crystal & system & theory & remark & result \\
\hline
antiferrodistortive SrTiO3 & manganese incorporated on the titanium sublattice, charge -2, spin 5/2, about Ci symmetry, nucleus: Ti with 6 O at 1.81 to 2.03 Å, 3.88 Å from the atom with the most spin, mean of 4 alike & DD-PBE0 on HSE06 geometries & some of the distortion may be the host's own & Voronoi atomic spin population ρ 0.036 electrons \\
clean Cu2O(111) slab & Cl atom (bonded to Cu of the surface) of reacted Si(nPr)Cl3 (split into C3H7Cl2Si (on Cu and O) and Cl (on Cu)), adsorbate coverage of 0.81 per nm² & PBEsol ΔSCF on r2SCAN+rVV10 geometries & its lab check passed, but had no case like this; another termination may be more stable; the surface is metastable, as it has a lower form; includes a rearrangement of the slab; other products may be lower & Cl 2p3/2 core-level binding energy (CLBE, from the surface's pre-adsorption vacuum level, aligned to one measured peak) 203.20 eV \\
4H-SiC & phosphorus–vacancy complex (P_Si–Va_Si), hexagonal and quasi-cubic Si sites, net spin 3 μB at charge 0 and 2 μB at charge -1, metastable configuration at charge 0 & HISS & this method missed its lab check & acceptor ionization energy (0/−) 2.09 eV; (0/−) acceptor level below the conduction band 1.59 eV \\
N at the Σ5 (001) twist grain boundary in fcc Rh & one solute atom per 0.72 nm² & DFT (PBEsol) & the same calculation in r2SCAN missed its lab check & E_seg at the most stable segregation site, relative to an interstitial site in bulk Rh (negative if bound) -0.96 eV \\
hydroxylated (-111) face of monoclinic-phase HfO2 bearing 2.3 terminal and 2.3 bridging OH groups per square nanometer & C atom (bonded to H, O and 2 C; one of 4 alike) of intact adsorbed Ti(OiPr)4, adsorbate coverage of 0.57 per nm² & r2SCAN+rVV10 & - & bonded C–H distance 1.10 Å; bonded C–O distance 1.41 Å; interatomic distance between bonded C atoms 1.52 Å; vertical distance above the highest heavy atom of the adsorbate-free surface 1.8 Å \\
InAlP2 (P-4m2) with Zn on 12.5% of the Al sites (1.4×10²¹ cm⁻³) & ordered alloy, periodic array of neutral dopants, at the undoped r2SCAN lattice, no spin-orbit coupling & LAK on r2SCAN geometries & not checked against measurements & depth of the Fermi level below the VBM (pristine host, same hole density, compensating jellium) 0.279 eV \\
thermal ALD of CuAl2 on Al-terminated θ-CuAl2(001) from Cu(acac)2, then AlI3, then H2 & doses: 10 Pa for 2 s then 100 Pa for 10 s then 100 Pa for 10 s, with 5 s purges, acac: acetylacetonate & a mean-field microkinetic model on optB88-vdW//rev-vdW-DF2 (worse than guessing on published processes) & this model missed its lab check; the precursor already loosens a ligand as it lands; the model has no sink for the precursor's carbon, so any that stays limits growth; saturation is unsure, as dense layers rebuild the surface; no growth of CuAl2, with solid Al2O3 favoured; that may be false, as this functional puts deposition too far uphill & net number of Al atoms deposited per unit area per cycle at 200 °C -0.0060 atoms/nm² \\
HI adsorbed on Ru(0001) precovered with 1.9 (Cp) per nm² & 1.59 nm² cell & rev-vdW-DF2 & - & Bader charge on the adsorbate (net) -0.03 e; adsorbate-induced work function change -0.12 eV; ω_max of the adsorbate (harmonic) 1360 cm-1 \\